First-principles data

According to r²SCAN+D3(BJ), a sheet of HfSeH2 (R-3m) (2 layers) has a valence band maximum below the vacuum level of 5.8 eV.

According to PBEsol, a (100) slab of BeZn2Te3 (slab thickness ca. 8 Å, Miller indices {110} in the underlying cubic lattice, Se substitution at the outermost Te positions) has a valence band maximum below the vacuum level of 5.4 eV.

According to HSE06, the (001) surface of GaVO4 (C2/m) (18.6 Å film) has a valence band maximum below the vacuum level of 7.9 eV.

At the optPBE-vdW level, the (101) surface of Cs2TeCl4I2 (I4/mmm) (12.5 Å film) shows a valence band maximum below the vacuum level of 6.0 eV.

According to mTASK, ullmannite-type IrBiSe (001) (12.6 Å thick layer) has a valence band maximum below the vacuum level of 4.4 eV.

At the r²SCAN+D3(BJ) level, the Sb_Se defect (site 3 of 3) in a sheet of ordered InSe0.75S0.25 (1/12 substitution) (remark: doubtful) shows a valence band maximum below the vacuum level of 6.1 eV.

At the PBEsol level, the (10-10) surface of HgPo (P3121) (5.3 Å film) shows a valence band maximum below the vacuum level of 4.6 eV.

According to sX-LDA, the (100) surface of RbKMgH4 (I4mm) (10.1 Å film) has a valence band maximum below the vacuum level of 4.0 eV.

According to HSE03, the (10-10) surface of MgO (P63mc) (11.3 Å film) has a valence band maximum below the vacuum level of 5.8 eV. When MgO (Fm-3m) is measured, the ionisation energy is 6.7 eV (MIES).

At the r²SCAN+D3(BJ) level, an atomically thin sheet of HfNAt shows a valence band maximum below the vacuum level of 5.3 eV.

At the r²SCAN+rVV10 level, a sheet of W4SnS10 (Cm) (2 layers) (remark: doubtful) shows a valence band maximum below the vacuum level of 5.7 eV.

According to PBEsol, the (11-20) surface of KInSbH (R3m) (9.1 Å film) has a valence band maximum below the vacuum level of 4.1 eV.